Computed values

At the r2SCAN level, the zirconium osmium phosphide ZrOsP (P-62m, #189) shows an interband contribution to ε2 at 0.5 eV of 24, an interband contribution to ε2 at 0.75 eV of 37, an interband contribution to ε2 at 1 eV of 28, an interband contribution to ε2 at 1.25 eV of 27, an interband contribution to ε2 at 1.5 eV of 20 and an interband contribution to ε2 at 2 eV of 20.
According to r2SCAN, Tb2MgPd2 (P4/mbm) has an interband contribution to ε2 at 3 eV of 12 and an interband contribution to ε2 at 5 eV of 5.2.